Calculated properties

Task: estimate the ωB97M-V//r2SCAN+rVV10 result for the reaction O-SiMe3* + Si2Cl6 → O-Si(SiCl3)Cl2* + SiMe3Cl (inhibitor's displacement; following O-H* + SiMe3(NMe2) → O-SiMe3* + HNMe2; the grafted Si is bonded to one O of the surface; SiCl3 = trichlorosilyl) on α-cristobalite SiO₂(101) with 4.9 Q3 silanols (single Si-OH) per nm² (1.63 nm² cell) (remark: not checked against measurements).
Answer: activation barrier (from the adsorbed state) 2.83 eV, transition-state energy (relative to the separated reactants) 2.13 eV, reverse barrier (from the adsorbed products) 3.00 eV and overall barrier (largest rise from any state to a later one, desorption included) 2.83 eV

Task: estimate the HSE06-D3(BJ)//r2SCAN+rVV10 result for the etch step (*Si)SiCl3 + *Si-Cl → *Si-*Si + SiCl4(g), where the two that stay were already bonded before the step (SiCl4 leaving, with a neighbour's Cl; once the site has reacted with 2 HCl) on (111) surface of silicon with one Cl atop every top-layer Si atom (1.15 nm² cell) (remark: r2SCAN+rVV10 missed its lab check on barriers; includes the strain of a crowded layer).
Answer: activation barrier 0.45 eV and reverse barrier (from the adsorbed products) 0.99 eV

Q: What does rev-vdW-DF2//r2SCAN+rVV10 give for the reaction N-H* + N-SiH2Cl* → (N)2SiH2* + HCl (later ligand exchange; following N-H* + SiH2Cl2 → N-SiH2Cl* + HCl; the grafted Si is bonded to one NH of the surface) on β-Si₃N₄(0001) terminated with 6.0 NH₂ and 6.0 NH groups per nm² (1.50 nm² cell) (remark: r2SCAN+rVV10 missed its lab check on barriers; may be largely strain)?
A: The activation barrier is 1.66 eV.

Q: What does RPBE//r2SCAN+rVV10 give for the etch step (*Si)2(*SiCl)GeCl + Cl2(g) → (*Si)2GeCl2 + *SiCl2 (Cl2 breaking the Ge-Si dimer bond) on Si0.5Ge0.5(100)-(2×1), with one Cl on each dimer atom (at a site where one Ge atom starts bonded to Cl at 2.16, Si at 2.40, Si at 2.41, Si at 2.46 Å, 1.22 nm² cell) (remark: r2SCAN+rVV10 missed its lab check on barriers; a lower path may exist; one random arrangement of the alloy)?
A: The activation barrier (from the adsorbed state) is 1.81 eV, the transition-state energy (relative to the separated reactants) is 1.92 eV, the reverse barrier is 1.94 eV and the overall barrier (largest rise from any state to a later one) is 1.92 eV.